DFT results

compound  case  functional  remark  log10 of the lowest-barrier hop rate per second, two H on metals → H2, charge 0, 100 °C  log10 of the lowest-barrier hop rate per second, two H on metals → H2, charge 0, 250 °C  log10 of the lowest-barrier hop rate per second, two H on metals → H2, charge 0, 400 °C
an O vacancy holding two H in amorphous In-Zn oxide (In:Zn = 1:2)  mean over sites  DD-PBE0 + transition-state theory with r2SCAN prefactors  a learned potential made the glass; not checked against measurements; a larger cell would probably lower r2SCAN's barrier at some sites  -2.4  2.0  4.6